Calculated properties

We ran PET-OMAD-S (machine-learned potential) on ScNa₂H₅ (P4/mmm) and found that its volume is 16 Å³/atom.